## NV⁻ in diamond with back Si at (−1.8, −1.8, −1.8)% strain, 3.55% ¹³C and 1.2% ²⁹Si
PBE (216 sites) and PyCCE results
contact coupling a of ¹³C at C1: 149 MHz
nuclear memories per centre: 1.17
Ramsey time T2*: 0.414 µs